Calculated properties

compound, case, method, Nb 4d character of the excess-electron orbital in the rearranged anion [%], H 1s character of the excess-electron orbital in the rearranged anion [%], square root of the mean-square radius of the rearranged anion's excess-electron orbital [Å]
gaseous Nb(O)HEt2, name: diethylhydridooxoniobium, ωB97M-V//ωB97X-D3(BJ), 85, 5, 1.5